Simulation summary

CHGNet 0.3.0 (machine-learned potential) predicts that monoclinic Cu₄Ag₂Al₉ (C2/m) (uniaxial strain ∥ [010]: -0.75%) has a cell volume per atom of 15.2 Å³ per atom.